Calculated properties

formula; symmetry; method; result
GaRuNbO6; P-1; r2SCAN+U; cell volume per atom 10.8 Å^3/atom
BaCr5Fe3; No. 164; r2SCAN meta-GGA; net magnetization 0.00 μ_B/atom
Ti3SiO8; No. 14; r2SCAN+U; heat of formation -3.18 eV/atom
Sc2Te2Se; No. 71; r2SCAN+rVV10; "density ρ 5.11 g/cm3; ΔE vs. competing phases 49 meV/atom; atomisation energy per atom 4.80 eV/atom; electronic density of states at the Fermi level N(EF) 0.02 per eV per atom"
KSr2RuTc2O9; No. 139; HSE06 hybrid DFT; "theoretical smallest direct gap 1.36 eV; density ρ 6.02 g/cm3; ΔE vs. competing phases 30 meV/atom"
Sr2MgIn2N4; No. 8; r2SCAN meta-GGA; "density ρ 5.50 g/cm3; ΔE vs. competing phases 55 meV/atom; atomisation energy per atom 3.82 eV/atom; electronic density of states at the Fermi level N(EF) 0.06 per eV per atom"
AgTiVO5; No. 12; r2SCAN meta-GGA; cell volume per atom 12.1 Å^3/atom
Sr2La2O5; P-3m1; r2SCAN meta-GGA; "density ρ 5.70 g/cm3; ΔE vs. competing phases 100 meV/atom; atomisation energy per atom 6.12 eV/atom"
GdInO2; No. 59; r2SCAN meta-GGA; "largest atomic magnetic moment 6.85 Bohr magnetons; spontaneous magnetization 0.00 T; absolute spin polarisation at the Fermi level 0.00 %; energy of the lowest non-ferromagnetic order relative to the ferromagnetic state -8 meV per magnetic atom"
PtSi3; P-3m1; r2SCAN meta-GGA; net magnetization 0.00 μ_B/atom
SrSbAs2; No. 12; r2SCAN+rVV10; net magnetization 0.00 μ_B/atom
Au2GeMoO6; P-1; r2SCAN meta-GGA; net magnetization 0.00 μ_B/atom